Calculated properties

r2SCAN+rVV10 gives the reaction O-H* + Ru(C6H6)(chd) → O-Ru(chd)(C6H6·H)* (Ru(C6H6)(chd) = (benzene)(1,3-cyclohexadiene)ruthenium) on amorphous SiO2 with 4.1 OH/nm² (in-plane cell area 1.45 nm²) (remark: one patch of a glass that a learned potential made; the slab has a lower form) a Bader charge of the reacting O atom at the transition state of -1.46 e, a Bader charge of the reacting H atom at the transition state of 0.44 e, a Bader charge of the reacting Ru atom at the transition state of 0.74 e and a Bader charge of the reacting C atom at the transition state of -0.15 e.
r2SCAN+rVV10 predicts that the reaction O-H* + HfCp2Me2 → O-Hf(C5H5)2Me* + CH4 (HfCp2Me2 = bis(cyclopentadienyl)dimethylhafnium) at a full inhibitor layer of acetic acid (bound by AcOH + OH* → C2H3O2* + H2O; 6.7 per nm²), less one molecule per cell, on amorphous HfO2 with 6.7 OH/nm² (in-plane cell area 1.19 nm²) (remark: a surface atom is drawn up, over an unknown barrier; an unconfirmed saddle; one patch of a glass that a learned potential made) has a Bader charge of the reacting O atom at the transition state of -1.28 e, a Bader charge of the reacting H atom at the transition state of 0.46 e, a Bader charge of the reacting Hf atom at the transition state of 2.25 e and a Bader charge of the reacting C atom at the transition state of -0.40 e.
r2SCAN+rVV10 gives the reaction O-H* + HfCl4 → O-HfCl3* + HCl at a full inhibitor layer of aniline (bound by aniline + OH* → C6H6N* + H2O; 4.2 per nm²) on Cu native-oxide surrogate, Cu2O(100) with 5.6 bridging OH per square nanometer (in-plane cell area 1.43 nm²) a Bader charge of the reacting O atom at the transition state of -1.22 e, a Bader charge of the reacting H atom at the transition state of 0.39 e, a Bader charge of the reacting Hf atom at the transition state of 2.46 e and a Bader charge of the reacting Cl atom at the transition state of -0.41 e.
r2SCAN+rVV10 predicts that the reaction HfCl3* → HfCl2* + Cl* (further dissociation; following HfCl4 → HfCl3* + Cl*; the grafted Hf is bonded to two O of the surface) on bare (-111) surface of monoclinic ZrO2 (in-plane supercell area 1.33 nm²) has a Bader charge of the reacting O atom at the transition state of -1.36 e, a Bader charge of the reacting Zr atom at the transition state of 2.62 e, a Bader charge of the reacting Hf atom at the transition state of 2.50 e and a Bader charge of the reacting Cl atom at the transition state of -0.73 e.
r2SCAN+rVV10 gives the reaction Ru(tmm)(CO)3 → Ru(tmm)(CO)2* + CO (Ru(tmm)(CO)3 = tricarbonyl(trimethylenemethane)ruthenium) at a full inhibitor layer of butanethiol (bound by BuSH + OH* → C4H9S* + H2O; 2.7 per nm²) on amorphous TiO2 with 4.1 OH/nm² (in-plane cell area 1.46 nm²) (remark: one patch of a glass that a learned potential made) a Bader charge of the reacting O atom at the transition state of -1.09 e, a Bader charge of the reacting Ru atom at the transition state of 0.87 e and a Bader charge of the reacting C atom at the transition state of 1.14 e.
r2SCAN+rVV10 gives the reaction O-H* + HfCp2Me2 → O-Hf(C5H5)2Me* + CH4 (HfCp2Me2 = bis(cyclopentadienyl)dimethylhafnium) on β-Si3N4(0001) with 6.0 × 10¹⁴ cm⁻² OH and 6.0 × 10¹⁴ cm⁻² NH (in-plane cell area 1.50 nm²) (remark: the slab has a lower form) a Bader charge of the reacting O atom at the transition state of -1.53 e, a Bader charge of the reacting H atom at the transition state of 0.44 e, a Bader charge of the reacting Hf atom at the transition state of 2.17 e and a Bader charge of the reacting C atom at the transition state of -0.49 e.
r2SCAN+rVV10 gives the reaction [CH3O3S]* + Mo(CO)6 → [CH3O3S]Mo(CO)5* + CO at a full inhibitor layer of methanesulfonic acid (bound by MeSO3H → CH3SO3* + ½ H2; 6.1 per nm²) on clean W(110) (in-plane cell area 1.48 nm²) a Bader charge of the reacting O atom at the transition state of -1.39 e, a Bader charge of the reacting Mo atom at the transition state of 1.42 e and a Bader charge of the reacting C atom at the transition state of 1.19 e.
r2SCAN+rVV10 gives the reaction O-H* + SiMe3(NMe2) → O-SiMe3* + HNMe2 (SiMe3(NMe2) = (dimethylamino)trimethylsilane) on amorphous Al2O3 with 7.2 OH/nm² (in-plane cell area 1.11 nm²) (remark: one patch of a glass that a learned potential made; the saddle may be that of another motion; the slab has a lower form) a Bader charge of the reacting O atom at the transition state of -1.66 e, a Bader charge of the reacting H atom at the transition state of 0.51 e, a Bader charge of the reacting Si atom at the transition state of 2.97 e and a Bader charge of the reacting N atom at the transition state of -1.35 e.
r2SCAN+rVV10 predicts that the reaction MoOF4 → MoF4* + O* at a full inhibitor layer of aniline (bound by aniline → C6H6N* + ½ H2; 2.6 per nm²) on clean Mo(110) (in-plane cell area 1.54 nm²) (remark: an unconfirmed saddle) has a Bader charge of the reacting O atom at the transition state of -1.17 e.
r2SCAN+rVV10 gives the reaction RuO4 → RuO3* + O* at a full inhibitor layer of hexanethiol (bound by HexSH → C6H13S* + ½ H2; 5.7 per nm²) on clean Ru(0001) (in-plane cell area 1.57 nm²) (remark: other bonds change too; the inhibitors move aside, over an unknown barrier) a Bader charge of the reacting O atom at the transition state of -0.92 e.
r2SCAN+rVV10 predicts that the reaction O-H* + InCl3 → O-InCl2* + HCl (first ligand exchange) on amorphous InGaZnO4 with a surface OH density of 6.9 nm⁻² (A_cell = 1.16 nm²) (remark: one patch of a glass that a learned potential made; charges from the smooth valence density) has a Bader charge on the reacting O atom in the transition state of -1.22 e, a Bader charge on the reacting H atom in the transition state of 0.35 e, a Bader charge on the reacting In atom in the transition state of 1.74 e and a Bader charge on the reacting Cl atom in the transition state of -0.36 e.